Calculated properties

Within PW91, Hg<sub>4</sub>MgS<sub>4</sub>Se in R3m is found to have an enthalpy of formation of -0.56 eV per atom. Within DFT-LDA, W2Ti2S3Se5 in P3m1 (remark: doubtful: it includes the strain energy of another functional's geometry) is found to have an enthalpy of formation of -0.94 eV per atom. Within PBE+rVV10L, Ta2W3CN4 in Cm (remark: doubtful: it includes the strain energy of another functional's geometry) is found to have an enthalpy of formation of -0.65 eV per atom. Bi2Sb2Se3Te3 in R3m was studied in r2SCAN meta-GGA (remark: doubtful: it includes the strain energy of another functional's geometry), where its enthalpy of formation equals -0.28 eV per atom. Within GGA-PBEsol, La2VMoN4 in P-6m2 is found to have an enthalpy of formation of -1.01 eV per atom. SnNiAg<sub>2</sub> in F-43m was studied in DFT-LDA, where its enthalpy of formation equals 0.02 eV per atom. Within GGA-PBEsol, AlGa<sub>3</sub>In<sub>2</sub>As<sub>6</sub> in P3m1 is found to have an enthalpy of formation of -0.27 eV per atom. PbNi<sub>3</sub>TeO<sub>8</sub> in Fdd2 was studied in PBE+U, where its enthalpy of formation equals -1.17 eV per atom.